Computed values

With SevenNet-0 (machine-learned potential), we obtain for InBa2NbO6 (space group P4/mmm) a wavenumber of the lowest-lying optical phonon at the Brillouin zone centre (negative if imaginary) of -201.9 cm-1. With DFT (r2SCAN), we obtain for W5Mo2N7 (space group P-6m2) (at a pressure of 2 GPa) a volumetric change of -0.524 %. Calculations on SrAuSi3 (space group I4mm) with DFT (r2SCAN) yield an average volume per atom of 19.5 Å^3/atom. Calculations on 2H-Si0.5Ge0.5 with PET-MAD-S 1.6 (machine-learned potential) yield a wavenumber of the lowest-lying optical phonon at the Brillouin zone centre (negative if imaginary) of 81.46 cm-1.